First-principles data

crystal  symmetry  method  result
NaBaOsH7  C2221  DFT (PBEsol)  net spin moment 0.00 μB/atom
CoSbTe  P2_13  hybrid DFT (HSE06)  calculated min. direct gap 0.91 eV